## single F-for-O substitution in an amorphous oxide with cation composition In:Ga:Zn = 1:3:2, O site originally coordinated by two Ga at 1.84 and 1.85 Å and one Zn at 1.99 Å
HSE06 (relaxed in HSE06) results
remark: a learned potential made the glass; not checked against measurements; one site in one model; the ion has left its site, so it's more like an interstitial near a neutral vacancy
(+/-) defect level below the bottom of the conduction band: -0.16 eV

## molecular O2 at an interstitial site in a-Ga-Zn-O (Ga:Zn atomic ratio 1:1), void-adjacent site where it sits as triplet O2 in charge state 0, neither O bonded to a metal
HSE06 (relaxed in HSE06) results
remark: a learned potential made the glass; not checked against measurements, and a related check on crystals missed; one site in one model
(0/2-) defect level below the bottom of the conduction band: 0.79 eV
(0/-) defect level below the bottom of the conduction band: 0.87 eV
(-/2-) defect level below the bottom of the conduction band: 0.71 eV

## O-vacancy defect in an a-In-Zn-O film composition of In:Zn = 2:1 (atomic), 168-atom model no. 5
HSE06 results
remark: a learned potential made the glass; not checked against measurements; the RPA puts such levels lower in energy; corrected for the glass's own relaxation
defect level +2/0 below EC (positive = below the CBM), with each charge state at its minimum-energy site: -0.55 eV

## an O vacancy in amorphous InGaZnO4 of low density (4.75 g/cm³), 168-atom sample no. 6
HSE06 (relaxed in HSE06) results
remark: a learned potential made the glass; not checked against measurements; the RPA puts such levels lower in energy
defect level +2/0 below EC (positive = below the CBM), with each charge state at its minimum-energy site: 0.19 eV

## substitutional nitrogen impurity (N_O) in an amorphous oxide of In and Ga in the atomic ratio 3:1, O site originally coordinated by two Ga at 1.84 and 1.88 Å and one In at 2.18 Å
HSE06 results
remark: a learned potential made the glass; not checked against measurements, and a related check on crystals missed; the RPA puts such levels lower in energy; one site in one model
(+/-) defect level below the bottom of the conduction band: 0.44 eV

## amorphous indium gallium zinc oxide (In:Ga:Zn = 2:1:1 in atomic ratio) with interstitial oxygen, peroxide site, bond lengths at q = 0: O(1)–Ga 2.09 Å, O(1)–In 2.29 Å, O(2)–In 2.18 and 2.19 Å
HSE06 (relaxed in HSE06) results
remark: a learned potential made the glass; not checked against measurements, and a related check on crystals missed; one site in one model
(0/-) defect level below the bottom of the conduction band: 0.55 eV
(-/2-) defect level below the bottom of the conduction band: 1.08 eV
(0/2-) defect level above the top of the valence band: 1.58 eV
(0/-) defect level above the top of the valence band: 1.84 eV
(-/2-) defect level above the top of the valence band: 1.31 eV

## amorphous indium gallium zinc oxide (In:Ga:Zn = 5:1:3 in atomic ratio) with interstitial oxygen, at a site where it rests at charge 0 as a peroxide ion, with O bonded to In at 2.17 Å, In at 2.21 Å, and O bonded to Zn at 2.00 Å, Zn at 2.07 Å, Zn at 2.19 Å
HSE06 (relaxed in HSE06) results
remark: a learned potential made the glass; not checked against measurements, and a related check on crystals missed; the RPA puts such levels lower in energy; one site in one model
(0/2-) defect level below the bottom of the conduction band: 0.96 eV

## amorphous indium gallium zinc oxide (In:Ga:Zn = 2:3:1 in atomic ratio) with interstitial oxygen, at a site where it rests at charge 0 as a peroxide ion, with O bonded to In at 2.12 Å, In at 2.19 Å, and O bonded to Ga at 2.00 Å, Ga at 2.03 Å
HISS results
remark: a learned potential made the glass; not checked against measurements, and a related check on crystals missed; a single hole may be bound too weakly; one site in one model
(0/-) defect level below the bottom of the conduction band: 1.44 eV
(-/2-) defect level below the bottom of the conduction band: 2.00 eV
(0/-) defect level above the top of the valence band: 2.21 eV
(-/2-) defect level above the top of the valence band: 1.66 eV

## V_O defect in amorphous In-Ga-Zn oxide, In/Ga/Zn = 1/4/1, mean of the samples
HSE06 results
remark: a learned potential made the glass; not checked against measurements; the RPA puts such levels lower in energy
defect level +2/0 below EC (positive = below the CBM), with each charge state at its minimum-energy site: 0.11 eV

## amorphous indium gallium zinc oxide (In:Ga:Zn = 1:2:1 in atomic ratio) with interstitial hydrogen, 171-atom model no. 4
r2SCAN results
remark: a learned potential made the glass; not checked against measurements; the RPA puts such levels lower in energy
charge transition level ε(+1/-1) below the CBM using the lowest-energy site of each charge state (-1 state restricted to the hydride): -1.14 eV
defect level +1/-1 below EC (positive = below the CBM), with each charge state at its minimum-energy site: -0.93 eV

## interstitial H in amorphous In-Ga oxide (In:Ga = 2:1), 180-atom sample no. 1
DD-PBE0 results
remark: a learned potential made the glass; not checked against measurements
charge transition level ε(+1/-1) below the CBM using the lowest-energy site of each charge state (-1 state restricted to the hydride): -0.88 eV
defect level +1/-1 below EC (positive = below the CBM), with each charge state at its minimum-energy site: -0.45 eV

## intact O2 molecule in the interstitial space of amorphous In–Ga–Zn oxide (In/Ga/Zn = 1/3/6), void-edge site that at charge 0 holds triplet O2 bound end-on to Zn, O–Zn = 2.32 Å, distal O not bonded to a metal
HSE06 results
remark: a learned potential made the glass; not checked against measurements, and a related check on crystals missed; one site in one model; includes a lasting rearrangement of the glass
(0/2-) defect level below the bottom of the conduction band: 0.95 eV
(-/2-) defect level below the bottom of the conduction band: 0.72 eV

## an adatom of Y on free-standing monolayer h-BN
HSE06 results
remark: the conduction band edge is a weakly bound state; such values missed their lab check
(2+/+) defect level below the bottom of the conduction band: 6.23 eV
(+/0) defect level below the bottom of the conduction band: 2.98 eV

## self-trapped-hole peroxide state (q = +2) in a-In-Ga-Zn-O with In:Ga:Zn = 10:1:1, on atoms no more than a few Å from an O site at the VB top that originally had 2.04 Å, 2.06 Å and 2.11 Å bonds to In
HISS results
remark: a learned potential made the glass; not checked against measurements, and a related check on crystals missed; one site in one model
(2+/0) defect level below the bottom of the conduction band: 1.54 eV
(2+/0) defect level above the top of the valence band: 1.40 eV

## substitutional nitrogen impurity (N_O) in an amorphous oxide of In and Ga in the atomic ratio 1:2, O site with Ga–O = 1.84 Å and In–O = 2.11, 2.19 Å before defect formation
HSE06 results
remark: a learned potential made the glass; not checked against measurements, and a related check on crystals missed; a single hole may be bound too weakly; one site in one model
(0/-) defect level below the bottom of the conduction band: 1.04 eV
(0/-) defect level above the top of the valence band: 2.01 eV

## substitutional fluorine impurity (F_O) in an amorphous oxide of Ga and Zn in the atomic ratio 5:1, on a threefold-coordinated O site with Ga neighbors at 1.81, 1.87 and 1.96 Å in the pristine host
HISS results
remark: a learned potential made the glass; not checked against measurements; one site in one model; includes a lasting rearrangement of the glass
(+/-) defect level below the bottom of the conduction band: 0.21 eV